[r2SCAN meta-GGA] LiLa2CuO2Te2 [P-4m2, no. 115]: cell volume per atom = 20.9 Å³/atom
[r2SCAN meta-GGA] NiCuZn [Imm2, no. 44]: interband part of Im ε(ω) at a photon energy of 0.5 eV = 41, interband part of Im ε(ω) at a photon energy of 0.75 eV = 26, interband part of Im ε(ω) at a photon energy of 1 eV = 30, interband part of Im ε(ω) at a photon energy of 1.25 eV = 25, interband part of Im ε(ω) at a photon energy of 1.5 eV = 21, interband part of Im ε(ω) at a photon energy of 2 eV = 15
[r2SCAN meta-GGA] ZrZn2Sb [I-4m2]: shear modulus = 64.5 GPa, Young's modulus (Y) = 159 GPa, Poisson's ratio ν = 0.24, crystal density = 7.69 g/cm3, bulk modulus −V(∂P/∂V) = 101 GPa, universal elastic anisotropy (AU) = 0.64
[r2SCAN meta-GGA] Y2Rh5Zn2Sb [P4/mbm, no. 127]: Y 4d orbital occupancy per atom = 2.1, occupied Y 4d band center relative to the Fermi level = -2.63 eV, Rh 4d orbital occupancy per atom = 8.6, occupied Rh 4d band center relative to the Fermi level = -2.14 eV, Zn 3d orbital occupancy per atom = 9.9, occupied Zn 3d band center relative to the Fermi level = -7.23 eV
[r2SCAN meta-GGA] Nb2FeB2 [Cmmm]: shortest B–B distance = 1.81 angstrom, closest Fe–B contact distance = 2.38 angstrom, closest Nb–B contact distance = 2.40 angstrom
[r2SCAN meta-GGA] SrIrVO6 [C2, no. 5]: net spin moment = 0.00 μB per atom
[r2SCAN+rVV10] TlIn3Br8 [C2/m]: electron effective mass m* = 0.96 m_0
[r2SCAN+SOC] La3CrIn3Ge2 [P-62m, no. 189]: magnetic anisotropy constant K = 0.18 MJ/m³, magnetocrystalline anisotropy (MCA) = 0.25 meV per magnetic atom
[r2SCAN meta-GGA] MnN [Pmmn, no. 59]: average volume of manganese atoms by Bader partitioning = 9.9 Å3, average volume of nitrogen atoms by Bader partitioning = 13.4 Å3
[r2SCAN meta-GGA] La2Pd2Zn15 [R-3m, no. 166]: Vzz at the La nucleus = -2.12 ×10²¹ V/m², asymmetry parameter of the electric field gradient at La = 0.00, La quadrupolar coupling constant CQ (absolute value) = 10.6 MHz, max. NQR freq. (La) = 2.26 MHz, Vzz at the Pd nucleus = 3.13 ×10²¹ V/m², asymmetry parameter of the electric field gradient at Pd = 0.00
[r2SCAN meta-GGA] Gd2SiO4(CO3) [P-1, no. 2]: average volume of gadolinium atoms by Bader partitioning = 14.1 Å3, average volume of silicon atoms by Bader partitioning = 2.8 Å3, average volume of carbon atoms by Bader partitioning = 2.8 Å3, average volume of oxygen atoms by Bader partitioning = 13.7 Å3
[r2SCAN+rVV10] La5Sn2OSe [P4/mmm]: ρλ product along the least favorable axis = 54.2 ×10⁻¹⁶ Ω m², degree of spin polarization of the current = -4 %
[r2SCAN meta-GGA] Ni3Cu [Pmm2]: normalized volume derivative of the magnetic moment, (V/M)(dM/dV) = 0.94, bulk modulus −V(∂P/∂V) = 201 GPa
[r2SCAN+U] BaGa2UI8 [P2/m, no. 10]: E_f = -1.04 eV per atom
[r2SCAN meta-GGA] Mg6PdPt5 [Cmmm, no. 65]: average Mg Bader charge = 1.62 e, average Pd Bader charge = -1.19 e, average Pt Bader charge = -1.70 e
[r2SCAN+rVV10] C12H6N2S4 [P21/c, no. 14]: S 3p orbital occupancy per atom = 3.8, S 3p-band center vs. VBM (occupied states) = -4.18 eV
[r2SCAN+rVV10] CuC10N2H6I4Br2 [P-1, no. 2]: effective DOS Nv (T = 300 K) = 3.7e+20 cm⁻³, ΔE to next VB (same spin) = 0.19 eV, absolute energy difference between the majority- and minority-spin VBMs = 0.21 eV
[r2SCAN+rVV10 shifted to the HSE06 gap] K2MnHf3S8 [R3m]: calculated absorption onset relative to the band gap = 0.27 eV, direct-transition absorption onset at α = 10 × 10⁴ cm⁻¹ = 3.14 eV, direct-transition absorption coefficient α(589 nm) = 1.2 per μm, ideal PCE at 0.5 μm absorber thickness (direct transitions only) = 16.2 %
[r2SCAN meta-GGA] Ba2Pt4Sn3Bi [P-4m2, no. 115]: interband part of Im ε(ω) at a photon energy of 0.5 eV = 64, interband part of Im ε(ω) at a photon energy of 0.75 eV = 39, interband part of Im ε(ω) at a photon energy of 1 eV = 41, interband part of Im ε(ω) at a photon energy of 1.25 eV = 31, interband part of Im ε(ω) at a photon energy of 1.5 eV = 24, interband part of Im ε(ω) at a photon energy of 2 eV = 14
[r2SCAN meta-GGA] HoPd2Ge2 [I4/mmm, no. 139]: stiffness matrix element C11 = 170 GPa, stiffness matrix element C12 = 79.8 GPa, stiffness matrix element C13 = 115 GPa, stiffness matrix element C33 = 193 GPa, stiffness matrix element C44 = 45.2 GPa, stiffness matrix element C66 = 28.9 GPa
[r2SCAN meta-GGA] ScMgRh4In2 [P4/mmm, no. 123]: average Sc Bader charge = 1.60 e, average Mg Bader charge = 1.60 e, average Rh Bader charge = -1.04 e, average In Bader charge = 0.48 e
[r2SCAN meta-GGA] AuCu3-type LuPt3: DOS at EF = 0.74 per eV per atom
[r2SCAN meta-GGA] Sc3AuAl3Ge2 [P-62m, no. 189]: Sc 3d orbital occupancy per atom = 1.9, occupied Sc 3d band center relative to the Fermi level = -2.32 eV, Au 5d orbital occupancy per atom = 9.5, occupied Au 5d band center relative to the Fermi level = -6.69 eV, Al 3p orbital occupancy per atom = 2.4, occupied Al 3p band center relative to the Fermi level = -4.33 eV
[r2SCAN+rVV10] AgCN [R3m]: closest C–N contact distance = 1.16 angstrom, closest Ag–C contact distance = 2.02 angstrom